Computed values

At the vdW-DF-cx level, BaSrPt (R-3m) shows a density of 6.83 g/cm³ and a states at Fermi level of 0.342 per eV per atom.
At the DFT-r2SCAN level, MnAlB (Cmcm, No. 63) shows a shear modulus of 106 GPa and a Young's modulus of 249 GPa.
At the DFT-r2SCAN level, Ba$_{2}$ZnTeF$_{4}$ (Pm, No. 6) shows a formation energy of -3.2 eV/atom.
At the r2SCAN+rVV10 level, RbAt (Pm$\bar{3}$m, No. 221) shows a volume of 45 Å³/atom.
According to r2SCAN, against HSE06's band edges, the Br$_{\mathrm{Se}}$ defect in Ge$_{4}$Se$_{3}$S (Pmn2$_{1}$, No. 31) has a dopant donor level below the conduction-band bottom of 0.05 eV, a defect's deepest level, from the nearer band edge of 0.05 eV and a defect's acceptor level, above the valence-band top of 1.12 eV.
At the r2SCAN+rVV10 level, the CsTlF$_{3}$(331) surface (Fm$\bar{3}$m, No. 225) shows a surface energy of 0.3 J/m2.
According to DFT-r2SCAN, MgTi$_{36}$InSi$_{16}$N$_{18}$ (Amm2, No. 38) has a net magnetic moment of 0.0 μB/atom.
At the DFT-r2SCAN level, SrNi4B (Imma) shows a calculated band gap of 0.0 eV.
According to DFT-r2SCAN, Ir$_{4}$Sb$_{3}$Te$_{5}$ (R3, No. 146) has a bulk modulus of 128 GPa.
According to r2SCAN+rVV10, the (103) surface of Sc3As2S (Immm) has a work function of 3.5 eV.
According to DFT-r2SCAN, the Sc$_{2}$NiRu(111) surface (Fm$\bar{3}$m, No. 225) has a work function of 3.5 eV.
At the r2SCAN+rVV10 level, K$_{2}$C$_{2}$O$_{4}$ (Pbam, No. 55) shows a hole self-trapping energy of 1.20 eV and a depth of the self-trapped hole's level of 3.15 eV.
According to DFT-r2SCAN, the KHf$_{2}$SbS$_{6}$(0001) surface (P$\bar{3}$1m, No. 162) has an ionization energy of 3.5 eV.
At the DFT-HSE06 level, Be$_{2}$Ga$_{5}$P$_{5}$Se$_{2}$ (Imm2, No. 44) shows a calculated least direct gap of 2.34 eV, a density of 4.13 g/cm³ and an energy above competing phases of 27 meV/atom.
At the DFT-r2SCAN level, Ac$_{3}$BiSe$_{3}$ (R3c, No. 161) shows a density of 8.37 g/cm³, an energy above competing phases of 29 meV/atom and a cohesive energy of 4.96 eV/atom.
According to DFT-r2SCAN, Ti3Ni (Pm-3n) has a volume of 15 Å³/atom.
At the DFT-r2SCAN level, the Ba$_{2}$PbO$_{4}$(010) surface (Cmce, No. 64) shows an ionization energy of 4.0 eV.
According to DFT-r2SCAN, Mg$_{2}$CuIn$_{8}$ (P4/mmm, No. 123) has a net magnetic moment of 0.0 μB/atom.
At the r2SCAN+U level, Na$_{15}$W$_{4}$O$_{20}$ (P$\bar{1}$, No. 2) (remark: the magnetic order is undecided) shows a largest atomic moment of 0.66 μB, a magnetisation of 0.02 T and a lead of parallel spins over the best other order of 0.0 meV per magnetic atom.
At the HSEsol level, LiCu2AsS4 (I-4) shows a formation energy of -0.5 eV/atom.
At the DD-RSH-CAM level, YSc(BO$_{3}$)$_{2}$ (R$\bar{3}$, No. 148) shows a calculated band gap by DD-RSH-CAM of 8.85 eV.
At the DFT-HSE06 level, Zn$_{10}$PdO$_{12}$ (C2/m, No. 12) shows a calculated band gap with spin-orbit coupling of 2.97 eV, a density of 6.73 g/cm³ and an energy above competing phases of 117 meV/atom.
At the DFT-HSE06 level, Ruddlesden–Popper Ba$_{3}$Zr$_{2}$O$_{7}$ shows a calculated least direct gap of 4.85 eV and a calculated band gap with spin-orbit coupling of 4.68 eV.
At the DFT-r2SCAN level, the RbNbO$_{3}$(110) surface (P4mm, No. 99) shows a surface energy of 0.6 J/m2.
At the DFT-HSE06 level, Cu$_{4}$MoO$_{5}$ (P$\bar{4}$3m, No. 215) shows a net magnetic moment of 0.0 μB/atom.
According to DFT-r2SCAN, wolframite-type MgMoO$_{4}$ has an electron self-trapping energy of 0.29 eV and a depth of the self-trapped electron's level of 0.97 eV.
According to r2SCAN+rVV10, Ac$_{2}$CoSi (P$\bar{3}$m1, No. 164) has a formation energy of -0.3 eV/atom.
According to r2SCAN+rVV10, Sc$_{2}$PdCu (Fm$\bar{3}$m, No. 225) has a volume of 17 Å³/atom.
At the DFT-r2SCAN level, Co2Ni (Pnma) shows a mean energy of a set of vacancies of 1.72 eV.
At the DFT-r2SCAN level, the BaAl$_{2}$Si$_{2}$O$_{8}$(0001) surface (P$\bar{3}$, No. 147) shows an ionization energy of 5.0 eV.
According to r2SCAN+rVV10, MoO$_{2}$Cl$_{2}$ (Fmm2, No. 42) has a formation energy of -1.7 eV/atom. Measurements on MoO2Cl2 (phase not stated) find a formation enthalpy of -171.4 kcal/mol (298 K).
According to DFT-r2SCAN, ZrSn$_{2}$ (Cmcm, No. 63) has a net magnetic moment of 0.0 μB/atom.